Calculated properties

[PBE+D3] Mg2Sn3O8 (P6_3mc), neutral Mg vacancy (V(Mg)) (4-fold site), 26-site supercell, all Δμ = 0 relative to the elemental phases (remark: doubtful: it includes the strain energy of another functional's geometry): defect formation energy = 9.0 eV
[MACE-MPA-0 (machine-learned potential)] In2NAs (P-4m2), neutral As interstitial (As(i)), 32-site supercell, all Δμ = 0 relative to the elemental phases: defect formation energy = 1.1 eV
[PBE] MgGeN2 (R3m), neutral Ge interstitial (Ge(i)), 28-site supercell, all Δμ = 0 relative to the elemental phases (remark: doubtful: it includes the strain energy of another functional's geometry): defect formation energy = 4.4 eV
[MACE-MPA-0 (machine-learned potential)] ordered Cd0.5Hg0.5Se (P1), neutral Se vacancy (V(Se)) (site 4 of 6), 24-site supercell, all Δμ = 0 relative to the elemental phases: defect formation energy = 1.4 eV
[MACE-MPA-0+D3(BJ) (machine-learned potential)] TaSbO5 (Amm2), neutral Li interstitial, 28-atom cell, from the pure elements: defect formation energy = -2.7 eV
[r2SCAN] SrCuSb (P6_3/mmc), neutral Cu-on-Sb antisite defect (Cu(Sb)), 24-site supercell, all Δμ = 0 relative to the elemental phases: defect formation energy = 3.3 eV
[PET-OMat-S (machine-learned potential)] Yb (Fm-3m), neutral H interstitial defect (H(i)), 27-site supercell, all Δμ = 0 relative to the elemental phases: defect formation energy = -0.9 eV
[PBEsol] ordered Ga0.5Al0.5P (Pmn2_1), neutral P-on-Ga antisite defect (P(Ga)), referenced to the elemental phases, 32 atoms per supercell, biaxial ε_∥ = +1.5% in (001): defect formation energy = 2.6 eV
[AM05] Y2GeSiO7 (Cm), neutral Si vacancy (V(Si)), 55-site supercell, all Δμ = 0 relative to the elemental phases (remark: doubtful: it includes the strain energy of another functional's geometry): defect formation energy = 15.4 eV
[SevenNet-l3i5 (machine-learned potential)] L12 AlFe3 (Pm-3m), neutral Al vacancy, 32-atom cell, Fe-rich: defect formation energy = 1.9 eV
[MACE-MPA-0 (machine-learned potential)] B3N2P (P3m1), neutral B vacancy (next to 4 N), 24-atom cell, from the pure elements: defect formation energy = 2.6 eV
[MACE-MPA-0 (machine-learned potential)] Ge3Si13 (Pm), neutral Si vacancy (site 10 of 13), 32-atom cell, Si-rich: defect formation energy = 2.6 eV